Calculations on Al3As2Sb (space group Imm2) with PET-OMAD-S (machine-learned potential) yield a bulk modulus of 61 GPa. Calculations on a sheet of HfSeTe with BLYP (remark: doubtful) yield a work function φ of 4.43 eV.